DFT results

OsTa3 in #225, non-spin-polarized by PBE → ρ 17.96 g/cm^3, cohesive energy E_c 8.47 eV atom⁻¹, electronic DOS g(E_F) 0.44 per eV per atom